| formula | space group | case | theory | computed bandgap energy [eV] |
|---|---|---|---|---|
| Sc6TaO12 | R-3 | (10-11) surface, 11.8 Å film | r²SCAN | 0.0 |
| orthorhombic Sc2InN3(100) | Pmmn | 9.6 Å film | GGA-PBEsol | 0.3 |